With OFR2, we obtain for β-molybdenum digermanide in I4/mmm (remark: doubtful: the average over energy may be far from the value at the Fermi level itself, and can even change the other way) a DOS within ~0.4 eV of E<sub>F</sub> of 0.236 states/eV per atom. With DFT-PBEsol, we obtain for monoclinic Cs<sub>2</sub>U<sub>2</sub>O<sub>7</sub> (caesium diuranate) in C2/m a length of lattice vector a of 14.49 Å, a b of 4.299 Å and a unit-cell edge length c of 7.502 Å. With DFT-HSE06, we obtain for v<sub>Au</sub><sup>×</sup> (site 2 of 4) in tetragonal Ba<sub>2</sub>Au<sub>5</sub>Ge<sub>3</sub> in P-4m2 (30-atom host supercell) a DOS within ~0.4 eV of E<sub>F</sub> of 0.287 states/eV per atom. Calculations on monoclinic Ba<sub>2</sub>Ga<sub>2</sub>O<sub>5</sub> in C2/m with DFT (LDA) yield a calculated bandgap energy of 2.78 eV.